Formula; Space group; Functional; Shear modulus [GPa]; Young's modulus [GPa]
Mg3MoO6; R-3, no. 148; r²SCAN; 72; 185
La5AgTe4; C2/m, no. 12; r²SCAN; 24; 63
Zr2Zn2Al; Cmmm, no. 65; r²SCAN; 70; 174
HfZr3O; Pm-3m, no. 221; r2SCAN+rVV10; 75; 191
CoSn2; I4/mcm, no. 140; r2SCAN+rVV10; 70; 174
VRhAs; Pnma, no. 62; r²SCAN; 87; 223
NiTiF6; R-3; r2SCAN+rVV10; 38; 82
Eu3Ge5; P-62m, no. 189; r²SCAN; 39; 91
Mg2HgCdS4; Pmn2_1, no. 31; r2SCAN+rVV10; 17; 47
Ba3Lu2O7; I4/mmm, no. 139; r²SCAN; 56; 142
SrTcP; P4/nmm, no. 129; r2SCAN+rVV10; 18; 48
TaCoSi; Pnma, no. 62; r2SCAN+rVV10; 154; 385